At the DFT-HSE06 level, ordered In0.5Ga0.5S (P-6m2, no. 187) (+2% biaxial strain in the (0001) plane) shows a calculated band gap of 1.54 eV.
According to HSE06@PBE, the barium lead tin oxide BaPbSn2O6 (Amm2, no. 38) (-1.5% biaxial strain in the (100) plane) has a calculated band gap of 2.86 eV.
At the DFT-PBE level, cubic NbBaO3 (-2% biaxial strain in the (001) plane) shows a calculated band gap of 0.00 eV.
According to GW (G0W0 from PBE), wurtzite GaN (P63mc, no. 186) has a calculated band gap of 3.13 eV. In experiments on GaN (P63mc), the band gap is 3.5 eV (bulk).